Calculated properties

When a neutral missing oxygen atom (next to 1 Cu, 2 Ga and 1 Sn) in CuSn₂GaO₄ (C2/m) (32-site supercell, all Δμ = 0 relative to the elemental phases) is calculated with DFT (r2SCAN), the ΔEf is 4.4 eV.